compound & system & theory & remark & result \\
\hline
Tl-substituted R3m InGaZnO$_{4}$ (In-site fraction 6.25%, dopant density 7.7×10²⁰ cm⁻³) & crystal with Ga and Zn in separate layers, periodic array of neutral dopants, at the undoped r2SCAN lattice, site symmetry 3m & r²SCAN & not checked against measurements & mean nearest-neighbour distance of thallium 2.268 Å; d$_{min}$(Tl–NN) 2.261 Å; longest first-neighbour distance around the thallium atom 2.274 Å; Tl displacement from the substitutional site 0.03 Å; average nearest-neighbor distance of the replaced atom in the undoped crystal 2.188 Å \\
Si (Fd-3m) with Tl on 3.12% of the Si sites (1.5×10²¹ cm⁻³) & periodic array of neutral dopants, at the undoped r2SCAN lattice, site symmetry -43m & r²SCAN & not checked against measurements & mean nearest-neighbour distance of thallium 2.536 Å; Tl displacement from the substitutional site 0.00 Å; average nearest-neighbor distance of the replaced atom in the undoped crystal 2.357 Å \\
bulk Ge (Fd-3m) containing Tl_Ge defects at a site fraction of 1.56% (6.8×10²⁰ cm⁻³) & ordered doping, neutral -43m-symmetry centers, lattice parameters constrained to those of the undoped r2SCAN crystal & r²SCAN & not checked against measurements & mean nearest-neighbour distance of thallium 2.582 Å; Tl displacement from the substitutional site 0.00 Å; average nearest-neighbor distance of the replaced atom in the undoped crystal 2.458 Å \\